DFT results

| Formula | System | Theory | Remark | E − E_Pca2_1 [meV per formula unit] |
|---|---|---|---|---|
| (Al, Ce)-codoped ZrO2 in the antipolar Pbca structure (6.25% and 3.12% cation substitution, respectively, with compensating vacancies at 1.56% of O sites) | fully relaxed, single Zr29Al2CeO63 SQS | DFT (LDA) | not checked against measurements | -5.5 |